{"formula": "bare monoclinic HfO2(-111) slab", "case": "one impact of a neutral 50 eV Ar atom, incident 30° off normal, on a line 1.97 Å from O 1.0 Å below the top and 0.48 Å from Hf 1.5 Å below the top, slab at 0 K, at peak force on the projectile", "xc": "r²SCAN", "remark": "not checked against measurements; one trajectory, not a mean", "E_pot relative to the resting slab plus the isolated projectile [eV]": 35.11}